Computed values

Calculations on CsNaV2Br8 [R-3] with r²SCAN+U+rVV10 shifted to the HSE06 gap yield a refractive index at long wavelengths of 1.82, an electronic permittivity of 3.32, a refractive index at 589 nm of 1.88, a birefringence at long wavelengths of 0.008, a birefringence at 589 nm of 0.010 and a Abbe number of 16. Calculations on Cs4Ge3Br10 [I4/mmm] with r²SCAN+rVV10 shifted to the HSE06 gap yield a refractive index at long wavelengths of 2.40, an electronic permittivity of 5.75, a refractive index at 589 nm of 2.66, a birefringence at long wavelengths of 0.249, a birefringence at 589 nm of 0.195 and an onset of direct absorption at 1 per μm of 1.26 eV. With r²SCAN+U shifted to the HSE06 gap, we obtain for CrSb3(PO4)6 [R3] a refractive index at long wavelengths of 1.65, an electronic permittivity of 2.74, a refractive index at 589 nm of 1.67, a birefringence at long wavelengths of 0.011, a birefringence at 589 nm of 0.012 and a Abbe number of 54. Calculations on Ca4BiTe2I [I4/mmm] with r²SCAN+rVV10 shifted to the HSE06 gap yield a refractive index at long wavelengths of 2.59, an electronic permittivity of 6.69, a refractive index at 589 nm of 2.99, a birefringence at long wavelengths of 0.017, a birefringence at 589 nm of 0.017 and an onset of direct absorption at 1 per μm of 1.86 eV. Calculations on LiAg3Pt2O6 [C2/m] with r²SCAN shifted to the HSE06 gap yield a refractive index at long wavelengths of 2.64, an electronic permittivity of 6.98, a refractive index at 589 nm of 2.86, a birefringence at long wavelengths of 0.070, a birefringence at 589 nm of 0.070 and an onset of direct absorption at 1 per μm of 2.73 eV. Calculations on ordered Cs0.5Rb0.5Br [P4/mmm] with r²SCAN+rVV10 shifted to the HSE06 gap yield a refractive index at long wavelengths of 1.73, an electronic permittivity of 2.99, a refractive index at 589 nm of 1.76, a birefringence at long wavelengths of 0.002, a birefringence at 589 nm of 0.002 and a Abbe number of 38. Calculations on RbDy(CO3)2 [C2/c] with r²SCAN shifted to the HSE06 gap yield a refractive index at long wavelengths of 1.64, an electronic permittivity of 2.70, a refractive index at 589 nm of 1.66, a birefringence at long wavelengths of 0.111, a birefringence at 589 nm of 0.115 and a Abbe number of 62. Calculations on Ag2BeSiO4 [Pca21] with r²SCAN shifted to the HSE06 gap yield a refractive index at long wavelengths of 1.94, an electronic permittivity of 3.76, a refractive index at 589 nm of 1.99, a birefringence at long wavelengths of 0.013, a birefringence at 589 nm of 0.021 and an onset of direct absorption at 1 per μm of 3.15 eV. Calculations on lead hexafluorozirconate [Cmme] with r²SCAN shifted to the HSE06 gap with spin–orbit coupling yield a refractive index at long wavelengths of 1.70, an electronic permittivity of 2.90, a refractive index at 589 nm of 1.72, a birefringence at long wavelengths of 0.019, a birefringence at 589 nm of 0.019 and a Abbe number of 46. With r²SCAN+rVV10 shifted to the HSE06 gap, we obtain for K8Sb2Po [Immm] a refractive index at long wavelengths of 2.41, an electronic permittivity of 5.83, a refractive index at 589 nm of 2.88, a birefringence at long wavelengths of 0.042, a birefringence at 589 nm of 0.281 and an onset of direct absorption at 1 per μm of 1.22 eV. Measurements on VO2 (P21/c) find a refractive index of 2.76 (at 3400 nm) and an electronic permittivity of 9.7. With r²SCAN+U shifted to the HSE06 gap, we obtain for vanadium dioxide [C2/c] a refractive index at long wavelengths of 2.41, an electronic permittivity of 5.82, a refractive index at 589 nm of 2.64, a birefringence at long wavelengths of 0.123, a birefringence at 589 nm of 0.196 and an onset of direct absorption at 1 per μm of 2.48 eV. With r²SCAN+rVV10 shifted to the HSE06 gap, we obtain for NaCaLaCl6 [P-31c] a refractive index at long wavelengths of 1.67, an electronic permittivity of 2.78, a refractive index at 589 nm of 1.69, a birefringence at long wavelengths of 0.034, a birefringence at 589 nm of 0.036 and a Abbe number of 45. With r²SCAN shifted to the HSE06 gap, we obtain for RbAg2PSeS3 [Cm] a refractive index at long wavelengths of 2.34, an electronic permittivity of 5.46, a refractive index at 589 nm of 2.48, a birefringence at long wavelengths of 0.149, a birefringence at 589 nm of 0.177 and an onset of direct absorption at 1 per μm of 3.14 eV. Calculations on NaLi2PaS4 [P2/m] with r²SCAN shifted to the HSE06 gap yield a refractive index at long wavelengths of 2.33, an electronic permittivity of 5.43, a refractive index at 589 nm of 2.49, a birefringence at long wavelengths of 0.248, a birefringence at 589 nm of 0.303 and an onset of direct absorption at 1 per μm of 2.88 eV. With r²SCAN shifted to the HSE06 gap, we obtain for Ba3Gd2O5Br2 [I4/mmm] a refractive index at long wavelengths of 1.92, an electronic permittivity of 3.67, a refractive index at 589 nm of 1.95, a birefringence at long wavelengths of 0.006, a birefringence at 589 nm of 0.007 and a Abbe number of 38. With r²SCAN shifted to the HSE06 gap, we obtain for SrGa2Si2O8 feldspar a refractive index at long wavelengths of 1.60, an electronic permittivity of 2.57, a refractive index at 589 nm of 1.62, a birefringence at long wavelengths of 0.025, a birefringence at 589 nm of 0.025 and a Abbe number of 65. With r²SCAN shifted to the HSE06 gap with spin–orbit coupling, we obtain for FrPaB2O6 [Pmn21] a refractive index at long wavelengths of 1.69, an electronic permittivity of 2.87, a refractive index at 589 nm of 1.72, a birefringence at long wavelengths of 0.027, a birefringence at 589 nm of 0.030 and a Abbe number of 46. With r²SCAN+U shifted to the HSE06 gap, we obtain for TlAc2CoO6 [P4mm] a refractive index at long wavelengths of 2.19, an electronic permittivity of 4.81, a refractive index at 589 nm of 2.32, a birefringence at long wavelengths of 0.017, a birefringence at 589 nm of 0.012 and an onset of direct absorption at 1 per μm of 2.72 eV. With r²SCAN+rVV10 shifted to the HSE06 gap, we obtain for Bi2CdF12 [P-1] a refractive index at long wavelengths of 1.61, an electronic permittivity of 2.61, a refractive index at 589 nm of 1.64, a birefringence at long wavelengths of 0.019, a birefringence at 589 nm of 0.020 and a Abbe number of 32. Calculations on zirconium monosulfide [I41md] with r²SCAN shifted to the HSE06 gap yield a refractive index at long wavelengths of 5.25, an electronic permittivity of 27.5, a refractive index at 589 nm of 3.28, a birefringence at long wavelengths of 0.869, a birefringence at 589 nm of 0.663 and an onset of direct absorption at 1 per μm of 0.45 eV. Calculations on LiGeTe2 [P-1] with r²SCAN+rVV10 shifted to the HSE06 gap yield a refractive index at long wavelengths of 2.99, an electronic permittivity of 8.94, a refractive index at 589 nm of 3.44, a birefringence at long wavelengths of 0.336, a birefringence at 589 nm of 0.661 and an onset of direct absorption at 1 per μm of 1.43 eV. Calculations on Rb2TlAlF6 [Fm-3m] with r²SCAN shifted to the HSE06 gap yield a refractive index at long wavelengths of 1.55, an electronic permittivity of 2.39, a refractive index at 589 nm of 1.56, a Abbe number of 48, an onset of direct absorption at 1 per μm of 6.64 eV and a calculated onset above band gap of 0.16 eV. With r²SCAN+rVV10 shifted to the HSE06 gap, we obtain for C10H20Br2GeS4 [P2/c] a refractive index at long wavelengths of 1.86, an electronic permittivity of 3.45, a refractive index at 589 nm of 1.90, a birefringence at long wavelengths of 0.106, a birefringence at 589 nm of 0.134 and a Abbe number of 24. With r²SCAN+rVV10 shifted to the HSE06 gap, we obtain for SrBiGaS4 [P21/m] a refractive index at long wavelengths of 2.66, an electronic permittivity of 7.06, a refractive index at 589 nm of 2.91, a birefringence at long wavelengths of 0.144, a birefringence at 589 nm of 0.107 and an onset of direct absorption at 1 per μm of 2.62 eV.